DFT results

crystal; space group; case; functional; remark; ΔE_sub [eV]
auricupride (AuCu3); -; Zr-for-Au substitution, sublattice concentration 1/8; PET-OMat-S (machine-learned potential); -; 0.29
S6 Se4 Sn4 Ta1; P3m1; As-for-S substitution (site 6 of 6), sublattice concentration 1/18; PET-MAD-S 1.6 (machine-learned potential); doubtful: it includes the strain energy of another functional's geometry; 2.08
B2 C1 Y1; Pbam; N-for-B substitution (next to 1 B and 2 C), sublattice concentration 1/16; BEEF-vdW; doubtful: it includes the strain energy of another functional's geometry; 1.77
Ir2 Mo1; Pnma; Ag-for-Ir substitution (site 2 of 2), sublattice concentration 1/16; vdW-DF2; doubtful: it includes the strain energy of another functional's geometry; 2.08
Al1 Si2 Ta5; Fmmm; Pb-for-Al substitution, sublattice concentration 1/4; r2SCAN+SOC; -; 2.12
ordered TiIn0.5Al0.5; P4/mmm; Nb-for-Ti substitution, sublattice concentration 1/16; optPBE-vdW; doubtful: it includes the strain energy of another functional's geometry; 0.24
Mg2 Rh1 Sr1; Cmcm; In-for-Mg substitution, sublattice concentration 1/16; HSE; -; -0.52
Co1 I1 N2 O2; Pnma; C-for-N substitution (site 1 of 2), sublattice concentration 1/16; HSE06+D3(BJ); doubtful: it includes the strain energy of another functional's geometry; -3.71
As2 Co1 Ru1 Sr1; I-4m2; K-for-Sr substitution, sublattice concentration 1/5; r2SCAN+SOC; -; 1.11
Ge3 Hf5; P63/mcm; Au-for-Hf substitution (15-fold site), sublattice concentration 1/20; SevenNet-0 (machine-learned potential); -; 1.01
Te1 V2; P4/nmm; S-for-Te substitution, sublattice concentration 1/8; LDA; doubtful: it includes the strain energy of another functional's geometry; -1.65
In2Ga4Te3S3; -; I substituting for Te (next to 3 Ga) in a sheet, 1 in 9; r²SCAN; doubtful; 1.03